Calculated properties

At the r2SCAN ΔSCF on r2SCAN+rVV10 geometries level, a surface Hf atom (bonded to 4 O, and to N of the adsorbate; 0.7 Å below the adsorbate-free surface's top heavy atom) beside intact adsorbed SiMe2(NMe2)2 on clean monoclinic HfO₂(001) surface (coverage 0.95 per nm²) (remark: its lab check passed, but had no case like this; the surface is metastable, as it has a lower form; a bond of the surface opens; less sure for a transition metal in a compound) shows a Hf 4f7/2 chemical shift referenced to the substrate's own Hf 4f7/2 line of 0.14 eV, an initial-state contribution to the substrate-referenced hafnium 4f7/2 binding-energy shift of 0.01 eV and a relaxation contribution to the Hf 4f7/2 chemical shift with respect to the substrate peak of 0.13 eV.